DFT results

## MoN (space group P63/mmc), Pt dopant on a Mo site (Pt_Mo) (site 2 of 2), 1 in 16
r2SCAN+SOC results
remark: doubtful: it includes the strain energy of another functional's geometry
substitutional energy: 4.50 eV

## AlGaP2 (space group C2/m), As dopant on a P site (As_P) (next to 2 Al, 1 Ga and 1 P), 1 in 16
AM05 results
remark: doubtful: it includes the strain energy of another functional's geometry
substitutional energy: 0.27 eV

## BaYMnS4 (space group P21/m), K substituting for Ba, 1 in 4
hybrid DFT (HSE06) results
remark: doubtful: it includes the strain energy of another functional's geometry
substitutional energy: 3.34 eV

## Ga5InN5Sb (space group P3m1), P dopant on a N site (P_N) (site 3 of 5), 1 in 15
DFT (r2SCAN) results
substitutional energy: 1.16 eV

## hexagonal perovskite NiBaO3, Al dopant on a Ni site (Al_Ni), 1 in 6
DFT (PBEsol) results
substitutional energy: -4.17 eV

## Ga5Al2As5Sb2 (space group P1), Hg substituting for Ga (site 1 of 5), 1 in 10
DFT (r2SCAN) results
remark: doubtful
substitutional energy: 1.46 eV

## Cu3PdLa3 (space group C2), Lu dopant on a La site (Lu_La) (12-fold site), 1 in 15
r2SCAN+D3(BJ)-ATM results
substitutional energy: 0.18 eV

## Zn2Mo3N (space group P4132), O dopant on a N site (O_N), 1 in 4
hybrid DFT (HSE06) results
remark: doubtful: it includes the strain energy of another functional's geometry
substitutional energy: -0.30 eV